1. Ruddlesden–Popper Ba3Zr2O7, Cl_O, site 4e at 0 0 0.31, in the growth that favours it most: r2SCAN with HSE06 band edges (remark: further charges may be stable) formation energy ΔEf with the Fermi level at the center of the bandgap -0.34 eV
2. monoclinic BaIn2O4 (P2_1/c), Ba_i, in the growth that favours it most: r2SCAN with HSE06 band edges (remark: further charges may be stable) formation energy ΔEf with the Fermi level at the center of the bandgap 1.94 eV